1. La2ScZn (P4mm): rMS-RPBEl (remark: doubtful: it includes the strain energy of another functional's geometry) energy of formation -0.14 eV per atom
2. Mg6SSe5 (C2/m): DFT-PBEsol energy of formation -1.30 eV per atom
3. Ni3AuInBi (P3m1): r2SCAN+rVV10 energy of formation 0.07 eV per atom
4. YScAl2O6 (Pmn21): rMS-RPBEl (remark: doubtful: it includes the strain energy of another functional's geometry) energy of formation -3.16 eV per atom
5. Hf2NiC (Cmcm): DFT (r2SCAN) energy of formation -0.78 eV per atom
6. Zr3Ti3CoSe2 (P-62m): hybrid DFT (HSE06) energy of formation -0.76 eV per atom
7. TiPtAu (I4mm): DFT (LDA) (remark: doubtful: it includes the strain energy of another functional's geometry) energy of formation -0.74 eV per atom
8. La2LuNbO7 (Ama2): DFT (r2SCAN) energy of formation -3.65 eV per atom
9. Ni4Au3 (I4/mmm): DFT-PBEsol energy of formation 0.09 eV per atom
10. Ta2TeSe2 (Pm): SOGGA (remark: doubtful: it includes the strain energy of another functional's geometry) energy of formation -0.63 eV per atom
11. Rh3Cu2Ag2 (Cmcm): MACE-MPA-0 (machine-learned potential) energy of formation 0.15 eV per atom
12. Ca2SnSe4 (Pbam): DFT (LDA) (remark: doubtful: it includes the strain energy of another functional's geometry) energy of formation -1.30 eV per atom
13. WNi3 (Pm-3n): DFT (r2SCAN) energy of formation -0.02 eV per atom
14. Ti3VRu2Si4 (Amm2): DFT-PBEsol energy of formation -0.74 eV per atom
15. RhSeI (P21/m): r2SCAN+D3(BJ) energy of formation -0.54 eV per atom
16. Mg2HgZnSe2S2 (C2): PET-OMat-S (machine-learned potential) energy of formation -0.89 eV per atom